First-principles data

crystal & system & functional & remark & result \\
\hline
Si vacancy near the interface of coherently strained Si$_{0.5}$Ge$_{0.5}$ on a Si(001) substrate & 2.1 Å into the Si0.5Ge0.5 from interface 1, at a site bonded to 1 Ge + 3 Si & DFT (r2SCAN) & one site in one model; the same calculation in HSE06 missed its lab check & U_eff = E(q+1) + E(q−1) − 2E(q) at q = -1 0.30 eV \\
diamond (carbon) & Li$_\text{C}$ defect, net spin 1 μB at charge -2 and 0 μB at charge -3 & hybrid DFT (HSE06) & an unsure charge correction; such values missed their lab check & relaxation energy in charge state -2, from the equilibrium geometry of charge state -3 0.19 eV; electron–phonon coupling strength (Huang–Rhys factor) in charge state -2, from the geometry of charge state -3 2.8; effective phonon energy ħΩ in charge state -2, along the -2/-3 configuration coordinate 68 meV; relaxation energy in charge state -3, from the equilibrium geometry of charge state -2 0.25 eV; electron–phonon coupling strength (Huang–Rhys factor) in charge state -3, from the geometry of charge state -2 2.9; effective phonon energy ħΩ in charge state -3, along the -2/-3 configuration coordinate 87 meV \\
the reaction Rh(cod)(Cp)* → Rh(cod)* + (Cp)* on Rh(111) precovered with 7.6 O per nm² & 1.57 nm² cell, cod: 1,5-cyclooctadiene & harmonic transition-state theory on optB88-vdW//rev-vdW-DF2 & the same calculation in rev-vdW-DF2 missed its lab check on clean surfaces' barriers; the layer rearranges into a higher form than its reference, and a lower one may exist; the layer has a lower arrangement that the search missed; the search may have missed a lower arrangement of the layer; the path may rise further; only an estimate, as no saddle converged; may be too fast, as any rise to the separated fragments isn't counted & log₁₀ of the forward rate constant k$_{f}$ (s⁻¹) at 200 °C 4.2; log₁₀ of the forward rate constant k$_{f}$ (s⁻¹) at 300 °C 5.8; log₁₀ of the forward rate constant k$_{f}$ (s⁻¹) at 400 °C 6.9 \\
otherwise H-covered 2×1 surface of 3C-SiC(001) & reaction CH3* → CH2* + H* (decomposition of an adsorbed fragment; the group's H moves to a surface Si atom that is bonded to its site) at the two atoms of one dimer (Si-CH3 and bare Si), 1.52 nm² cell & RPBE//r2SCAN+rVV10 & r2SCAN+rVV10 missed its lab check on barriers & ΔE‡ 2.26 eV; reverse activation energy 1.60 eV \\